[RPBE on PBEsol geometries] Mo (space group Im3̄m), C in an interstitial site at the mixed dislocation with b = (1/2)⟨111⟩ and a 71° angle between line and Burgers vector, Burgers vector 1/2⟨111⟩, line along ⟨111⟩, glide plane (110), one defect per 8.1 Å of line (remark: the same calculation in r2SCAN missed its lab check in other metals): defect–dislocation interaction energy, with attraction counted as positive = 1.39 eV
[DFT-r2SCAN] polar Pca2₁ ZrO₂ containing Fe on 12.5% of cation sites together with compensating O-site vacancies on 3.12% of O sites, stress-free, one quasi-random Zr28Fe4O62 cell, uniform polarization reversal with oxygen crossing the cation planes, through Pbcm (remark: the same calculation in r2SCAN+rVV10 missed its lab check; includes an atom's hop to another site; an electronic state is unsure; real films switch at far lower fields): Ec (intrinsic, max. path slope, forward) = 14.6 MV/cm, intrinsic Ec from the steepest slope of the path (backward) = 11.9 MV/cm